At the optB88-vdW//rev-vdW-DF2 level, the reaction SiCH3* → CH3* + Si* on Mo(110) (remark: the same calculation in rev-vdW-DF2 missed its lab check) shows an energy barrier for the surface reaction from the adsorbed initial state of 1.23 eV.
At the r2SCAN+rVV10//rev-vdW-DF2 level, the reaction CCHCHCHCH(C)O* → CCHCCHCH(C)O* + H* on Ru(10-15) (remark: the same calculation in rev-vdW-DF2 missed its lab check) shows an energy barrier for the surface reaction from the adsorbed initial state of 1.27 eV.
At the RPBE//rev-vdW-DF2 level, Si₂H₆* → 2 SiH₃* on Cl-precovered Rh(111) (4.0 Cl/nm²) (1.01 nm² cell) (remark: it may split as it lands; the path may rise further; only an estimate, as no saddle converged; further bonds break past the saddle; the reactant is unbound in this method, so this means little) shows an energy barrier for the surface reaction from the adsorbed initial state of 0.12 eV.
According to RPBE//rev-vdW-DF2, the reaction Al(CH3CH(CH2)CH3)3I* → Al(CH3CH(CH2)CH3)2I* + CH3CH(CH2)CH3* on Al-terminated γ-TiAl(110) has an energy barrier for the surface reaction from the adsorbed initial state of 0.58 eV.
At the rev-vdW-DF2 level, CH₂* + OH* formation from CH₂OH* on the (101̄1) plane of ε-TaN with a terminating N layer (remark: this method missed its lab check) shows an energy barrier for the surface reaction from the adsorbed initial state of 0.42 eV.
According to rev-vdW-DF2, CNC(CH₂)NC* → CH₂CNC* + CN* on Co/Si-terminated CoSi(100) (remark: this method missed its lab check) has an energy barrier for the surface reaction from the adsorbed initial state of 1.08 eV.
According to rev-vdW-DF2, SiBr₂Cl₂* dissociation into SiBrCl₂* and Br* on the Si-terminated C49-TiSi₂(021) surface (a < c < b) (remark: this method missed its lab check; the saddle is mainly another motion than the bond's breaking) has an energy barrier for the surface reaction from the adsorbed initial state of 0.49 eV and an ETS relative to the gas-phase reactant of 0.08 eV.
According to rev-vdW-DF2, the reaction H₂* → 2 H* on Al-terminated RuAl(100) (remark: this method missed its lab check) has an energy barrier for the surface reaction from the adsorbed initial state of 0.86 eV and an ETS relative to the gas-phase reactant of 0.81 eV.
According to optB88-vdW//rev-vdW-DF2, the reaction Ni(C2H5)Cl* → Ni(C2H4)Cl* + H* on Al/Ni-terminated NiAl(110) (remark: the same calculation in rev-vdW-DF2 missed its lab check; the barrier may be too low, as DFT didn't follow the whole path) has an energy barrier for the surface reaction from the adsorbed initial state of 0.53 eV.
At the RPBE//rev-vdW-DF2 level, the bond scission of adsorbed Al(C₂H₅)I that gives AlI* and C₂H₅* on the Al-terminated (110) surface of Al₃Ti shows an energy barrier for the surface reaction from the adsorbed initial state of 0.50 eV.
At the optB88-vdW//rev-vdW-DF2 level, the reaction MoO(NH3)Cl3* → MoO(HCl)(NH2)Cl2* on Mo/N-terminated β-Mo2N(001) (remark: the same calculation in rev-vdW-DF2 missed its lab check) shows an energy barrier for the surface reaction from the adsorbed initial state of 1.40 eV.
At the optB88-vdW//rev-vdW-DF2 level, the reaction Ir(MeCp)(chd)* → Ir(cyclo[CH2CHCHCHCHCH])(MeCp)* + H* on Ir(111) precovered with 1.2 (MeCp) per nm² (1.61 nm² cell, chd: 1,3-cyclohexadiene) (remark: the same calculation in rev-vdW-DF2 missed its lab check on clean surfaces' barriers) shows an energy barrier for the surface reaction from the adsorbed initial state of 0.65 eV.
According to optB88-vdW//rev-vdW-DF2, CCCC* → 2 C2* on Al/Ir-terminated IrAl(110) (remark: the same calculation in rev-vdW-DF2 missed its lab check) has an energy barrier for the surface reaction from the adsorbed initial state of 1.34 eV.
At the rev-vdW-DF2 level, the splitting of surface-bound Sc(CH₃C(CH₂)CH₃)Cl₂ into ScCl₂ and CH₃C(CH₂)CH₃ adsorbates on the aluminum/scandium-terminated (111) face of Al₃Sc (remark: this method missed its lab check; only an estimate, as no saddle converged) shows an energy barrier for the surface reaction from the adsorbed initial state of 0.54 eV.
According to rev-vdW-DF2, chlorine transfer from adsorbed SiCl₂ to the Si-terminated (101̄1) surface of hexagonal MoSi₂ to form adsorbed SiCl (remark: this method missed its lab check; the saddle has no imaginary mode on a rigid slab; the surface itself rearranges) has an energy barrier for the surface reaction from the adsorbed initial state of 0.19 eV and an ETS relative to the gas-phase reactant of -2.21 eV.
According to RPBE//rev-vdW-DF2, the reaction Ni(CH3NC(CH3)NCH2)* → Ni* + CH3NC(CH3)NCH2* on Ni-terminated δ-Ni2Si(100) (axes b < a < c) has an energy barrier for the surface reaction from the adsorbed initial state of 0.23 eV.
According to r2SCAN+rVV10//rev-vdW-DF2, *CHNH → *HCN + *H over Cu(111) (remark: the same calculation in rev-vdW-DF2 missed its lab check) has an energy barrier for the surface reaction from the adsorbed initial state of 1.46 eV.